Calculated properties

[rev-vdW-DF2] the reaction HCN* → CH* + N* on Si-terminated C54-TiSi2(111): length of the breaking C-N bond in the transition state = 1.90 Å, magnitude of the TS imaginary frequency with the slab atoms held fixed = 600 cm-1, net Bader charge of the adsorbate at the transition state = -2.77 e, ΔZPE‡ (forward) = -0.08 eV
[rev-vdW-DF2] CHNH2* → NH2* + CH* on Al-terminated γ-TiAl(110): length of the breaking C-N bond in the transition state = 2.02 Å, magnitude of the TS imaginary frequency with the slab atoms held fixed = 382 cm-1, net Bader charge of the adsorbate at the transition state = -2.00 e, ΔZPE‡ (forward) = -0.09 eV
[rev-vdW-DF2] the reaction CH3NH2* → CH3* + NH2* on Cu(111): length of the breaking C-N bond in the transition state = 2.14 Å, magnitude of the TS imaginary frequency with the slab atoms held fixed = 505 cm-1, net Bader charge of the adsorbate at the transition state = -0.18 e, ΔZPE‡ (forward) = -0.16 eV
[rev-vdW-DF2] the reaction CH3NCH* → CH3N* + CH* on Al-terminated RuAl(100): length of the breaking C-N bond in the transition state = 2.30 Å, magnitude of the TS imaginary frequency with the slab atoms held fixed = 288 cm-1, net Bader charge of the adsorbate at the transition state = -2.64 e, ΔZPE‡ (forward) = -0.15 eV
[rev-vdW-DF2] the reaction CH3N* → CH3* + N* on Si-terminated ZrSi2(021) (axes c < a < b): length of the breaking C-N bond in the transition state = 2.08 Å, magnitude of the TS imaginary frequency with the slab atoms held fixed = 590 cm-1, net Bader charge of the adsorbate at the transition state = -1.57 e, ΔZPE‡ (forward) = -0.11 eV